DFT results

Q: What does DFT (PBEsol) give for rhombohedral CaTlInPbI6 (space group R3, no. 146)?
A: The formation energy is -1.03 eV per atom.

Task: estimate the RPA@r2SCAN result for Ti3MoCo3Al (space group P-6m2).
Answer: formation energy 0.03 eV per atom

Q: What does r2SCAN meta-GGA give for Pd5In (space group Cmmm)?
A: The lattice constant a is 3.958 Å, the lattice constant b is 11.78 Å, the lattice constant c is 4.030 Å, the density is 11.43 g/cm³, the mean distance to the nearest neighbour is 2.778 Å and the shortest distance from Pd to its first shell of neighbours is 2.766 Å.

Q: What does MACE-MPA-0 (machine-learned potential) give for cubic NiAlPb (space group F-43m, no. 216)?
A: The longitudinal speed of sound in a polycrystal is 3.655 km/s, the transverse speed of sound in a polycrystal is 1.897 km/s and the elastic Debye temperature is 236.1 K.

Task: estimate the EAM (force field) result for trigonal PtNiCu2Al6 (space group P3m1, no. 156) (biaxially strained by +1% in the (0001) plane).
Answer: energy relative to the unstrained cell 1.366 meV/atom and mean in-plane stress, positive in tension 1.350 GPa

Q: What does HSE06 hybrid DFT give for tetragonal Ir3CuAl4 (space group I4/mmm, no. 139) (I4/mmm configuration, 50% heteroatomic pairs) (remark: doubtful: it includes the strain energy of another functional's geometry)?
A: The energy relative to the P4/mmm order is 1.829 meV/atom.

Task: estimate the r2SCAN+rVV10 result for Ta2MoS4Se2 (space group P-6m2) (+1.5% biaxial strain in the (0001) plane).
Answer: reflectance at 589 nm 30.74 %, refractive index at 589 nm 3.419, extinction coefficient at 589 nm 0.468, refractive index at 193 nm 1.851 and extinction coefficient at 193 nm 1.953

Task: estimate the r2SCAN meta-GGA result for orthorhombic Zr3MoRu2Si3 (space group Amm2, no. 38) (-1% [001] uniaxial strain).
Answer: energy relative to the unstrained cell 1.530 meV/atom and uniaxial stress, positive in tension -2.803 GPa

Q: What does mBEEF give for rhombohedral Ba4RhAg3 (space group R-3m, no. 166)?
A: The formation energy is -0.26 eV per atom.

Task: estimate the DFT (PBEsol) result for rhombohedral SnPb4Se5 (space group R-3m, no. 166) (-2.4% [1-100] uniaxial strain).
Answer: volume 27.7 Å³ per atom

Q: What does PET-OMAD-S (machine-learned potential) give for Hf3TiP4 (space group P-6m2) (P-6m2 order with 0% unlike pairs)?
A: The energy relative to the P3m1 order is 1.340 meV/atom.

Q: What does r2SCAN meta-GGA give for tetragonal PuNTe (space group P4/nmm, no. 129)?
A: The density of states within about 0.2 eV of the Fermi level is 0.574 states/eV per atom, the spin polarisation near the Fermi level is 45.87 % and the largest spin moment on one atom is 4.027 μB.